| crystal | space group | case | method | remark | result |
|---|---|---|---|---|---|
| reaction Hf(N(CH3)2)(NH3)(Cp)* → Hf(HN(CH3)2)(NH2)(Cp)* on Hf/N-terminated HfN(100) | - | - | harmonic transition-state theory on rev-vdW-DF2 | this method missed its lab check on barriers; only an estimate, as no saddle converged | lg(k$_{fwd}$/s⁻¹) at 200 °C 0.9; lg(k$_{fwd}$/s⁻¹) at 300 °C 3.1; lg(k$_{fwd}$/s⁻¹) at 400 °C 4.7; common logarithm of the rate constant of the back reaction in s⁻¹ at 300 °C 2.0 |
| V_As near the In$_{0.5}$Al$_{0.5}$As/In$_{0.5}$Ga$_{0.5}$As(001) interface, with the In$_{0.5}$Al$_{0.5}$As pseudomorphic | - | In$_{0.5}$Ga$_{0.5}$As side of interface 1, d = 6.6 Å, NN = 2 Ga + 2 In | DFT-HSE06 | one site in one model; one charge is only metastable; not converged with the cell's size; this method missed its lab check | +1/-1 trap level above the In$_{0.5}$Ga$_{0.5}$As valence band edge 0.73 eV; trap depth below the In$_{0.5}$Ga$_{0.5}$As conduction band edge, +1/-1 transition -0.21 eV; +1/-1 trap level above the In$_{0.5}$Al$_{0.5}$As valence band edge 0.95 eV; trap depth below the In$_{0.5}$Al$_{0.5}$As conduction band edge, +1/-1 transition 0.38 eV; 0/-1 trap level above the In$_{0.5}$Ga$_{0.5}$As valence band edge 0.68 eV; trap depth below the In$_{0.5}$Ga$_{0.5}$As conduction band edge, 0/-1 transition -0.17 eV |
| beta-Ga2O3 | C2/m | Fe on Ga's site, octahedral Ga site, charge +1, 2 unpaired electrons, no free-carrier scattering, 1e20 defects/cm³ | r2SCAN + T-matrix and Boltzmann transport | this method missed its lab check on dopants that give free carriers; leaves out scattering by the defect's spin or reorientation; the change in the bonds probably reaches beyond the atoms calculated; the longest shear waves are probably too slow | mean rate of pure mass-difference scattering of phonons by defects at 1 THz 0.0031 ns⁻¹ |
| amorphous MgSiO3 | - | reaction Mg-O + NH3 → Mg-NH2 + H-O of one molecule with one Mg-O bond, at one 1.91 Å bond picked for a low transition state, with the attacked Mg bonded to 5 O, and the leaving O to 1 Si and 2 Mg at angles of 88° and 170° to the bond | r2SCAN+rVV10 | a learned potential made the glass; other bonds change too; the attacked bond doesn't fully break | ZPE(TS) − ZPE(free gas) − ZPE(empty glass) 0.05 eV; ΔZPE of reaction (vs. free molecule + bare glass) 0.09 eV |
| fluorine-doped silicate glass (SiOF) with 7 at% F (Si$_{36}$F$_8$O$_{68}$ supercell) | - | reaction Si-F + H2S → Si-SH + HF of one molecule with one Si-F bond, for one representative 1.58 Å bond, attacked Si with Si–F 1.58 Å and Si–O 1.61, 1.61 and 1.61 Å, leaving F bonded to 1 Si | rev-vdW-DF2 on r2SCAN+rVV10 geometries | not checked against measurements; the glass is a bond-switching model | initial-state energy (molecule next to the bond) referenced to the free gas and the bare glass 0.84 eV |
| AlN(10$\bar{1}$0) (clean surface) | - | surface Al atom (bonded to 3 N, and to O of the adsorbate; level with the adsorbate-free surface's top heavy atom; Al-N 1.79 to 1.87 Å, Al-adsorbate O 2.02 Å; one of 2 alike) beside reacted dicobalt hexacarbonyl tert-butylacetylene (rearranged), adsorbate coverage of 0.59 per nm² | PBEsol ΔSCF on r2SCAN+rVV10 geometries | its lab check passed, but had no case like this; its calibration, in a metal, may not carry over; other products may be lower | Al 2p3/2 BE (vs. E$_{vac}$ of the adsorbate-free surface, one-point calibration to experiment) 78.19 eV |
| fluorine–nitrogen-vacancy complex in the vicinity of the Si(001)–Si$_3$N$_4$ interface | - | depth in a-Si$_3$N$_4$ = 2.1 Å, relative to interface 1 | DFT-HSE06 | one site in one model; a lower state of another sort isn't counted; includes a wider rearrangement of the stack; the defect moves or rebonds away from this site; not checked against measurements | fluorine binding energy relative to the interstitial 4.5 Å inside amorphous Si$_3$N$_4$, with the Fermi level at the silicon valence band maximum (positive if bound) 4.57 eV; F binding energy (positive if bound) relative to interstitial F 4.5 Å into amorphous Si$_3$N$_4$, Fermi level at mid-gap of Si 4.57 eV |
| Ge-I | - | vanadium interstitial, at the measured lattice, charge +1, spin 2, about Td symmetry, nucleus: Ge with 4 Ge at 2.45 to 2.51 Å and 1 V at 2.85 Å, 2.85 Å from the atom with the most spin, mean of 6 alike | DFT-HSE06 | a mean over unlike nuclei or directions | net unpaired spin inside the atomic Voronoi polyhedron 0.064 electrons; p-orbital spin population in the atom's PAW sphere 0.018 electrons; integrated d spin density inside the atomic PAW sphere 0.004 electrons |
| m-HfO$_2$ | - | Cu$_\text{i}$–La$_\text{Hf}$ complex, charge +2, atom: Hf with 7 O at 2.04 to 2.21 Å and 1 Cu at 2.58 Å, 2.6 Å from the defect | r2SCAN ΔSCF | such values missed their lab check, which had only other elements; the frozen core may make Hf's shifts 10 to 20% too large | ΔBE(Hf 4f) vs. defect-free bulk 0.47 eV; initial-state term of ΔE$_B$(Hf 4f) (defective minus perfect crystal) 0.52 eV; core-hole screening component of the hafnium 4f XPS chemical shift vs. the defect-free crystal -0.05 eV |
| O-deficient, Ho-doped monoclinic HfO$_2$ (P21/c), 12.5% of cation sites holding Ho and 3.12% of O sites empty for charge neutrality | - | stress-free, Hf$_{28}$Ho$_4$O$_{62}$ SQS supercell, one configuration | r2SCAN+rVV10 | - | monoclinic angle β 99.0 °; cell volume per cation 34.95 Å³ |
| V_Si near the interface of HfO$_2$/SiO$_2$ on Si(001) | - | 4.4 Å inside the Si from Si/SiO$_2$ interface 1 (top (001) face of Si), site with 4 bonds to Si | DFT-r2SCAN | one site in one model; a nearby site is lower; a lower state of another sort isn't counted; a broken-symmetry spin state; the same calculation in HSE06 missed its lab check | U_eff (q = 0) 0.12 eV |
| amorphous In-Ga-Zn oxide (In:Ga:Zn = 2:1:2) | - | O atom (neighbours Ga at 1.79 Å (which has 3 O), Zn at 1.91 Å (4 O), In at 2.15 Å (5 O); 2.91 Å from the defect) at an O vacancy with one H 3.8 Å away (charge 0; as H on metal; the missing O was bonded to 2 In and 1 Zn; the metals nearest to the vacant site are Zn at 1.6 Å, Ga at 1.8 Å, Zn at 2.2 Å, Zn at 3.1 Å and In at 3.1 Å) | HSE06 on r2SCAN geometries | not checked against measurements; a learned potential made the glass; this form is never the stable one in HSE06 | Fermi contact coupling A$_{iso}$ of ¹⁷O -42.7 MHz; oxygen-17 principal hyperfine parameter A of smallest magnitude -30.0 MHz; ¹⁷O HFC tensor principal value of intermediate magnitude -30.1 MHz; largest-magnitude principal value of the ¹⁷O hyperfine tensor -68.1 MHz |
| amorphous indium gallium zinc oxide with an atomic ratio of In:Ga:Zn = 2:1:3 | - | O atom (bonded to 1 In and 3 Zn at 1.95 to 2.16 Å), quenched sample no. 5, free of defects | DFT-r2SCAN | such values missed their lab check; a learned potential made the glass | ¹⁷O quadrupole coupling constant (C_Q) 2.44 MHz; electric field gradient asymmetry parameter 0.61 |
| dissociation of adsorbed Si$_3$H$_8$ into SiH$_3$SiHSiH$_3$* and H* on Si-terminated MoSi$_2$(112) (tetragonal phase) bearing 2.4 (CH$_3$)$_3$CN per nm² | - | A = 1.65 nm² | optB88-vdW//rev-vdW-DF2 | the same calculation in rev-vdW-DF2 missed its lab check on clean surfaces' barriers; the barrier may be too low, as DFT didn't follow the whole path | activation energy from the adsorbed reactant 0.81 eV; TS energy vs. gas-phase reactant 0.25 eV |
| cubic GaAs | - | V$_\text{Ga}$–Te$_\text{As}$ complex, charge 0, spin 1, about C3v symmetry, nucleus: Ga with 4 As at 2.45 to 2.48 Å, 2.46 Å from the atom with the most spin, mean of 6 alike | DD-PBE0 on HSE06 geometries | the ground state is unsure; probably depends on the cell's size; the isotropic part lacks core polarization | Fermi contact term for ⁶⁹Ga -7.14 MHz; anisotropic part (A∥ − a$_{iso}$)/2 of the ⁶⁹Ga hyperfine interaction 3.67 MHz |
| ZrSi2 | Cmcm | interstitial He, most stable site, He next to 5 Si | DFT-r2SCAN | - | minimum He-Si distance 2.16 angstrom; separation of the helium atom from the closest ideal He-neighboring silicon lattice site 1.96 angstrom |